{"compound": "isolated slab with 8 metal-atom layers built from bulk ferroelectric Pca21 ZrO₂ in the (011) orientation", "system": "c-axis polarization, 3 HCl added to each side of the slab, in-plane cell area 38 Å²", "method": "r2SCAN+rVV10", "remark": "not checked against measurements; it may have no barrier to the lower form; only metastable", "average QTAIM charge of OH with 3 cation neighbors at the surface with negative polarization charge [e]": -0.70}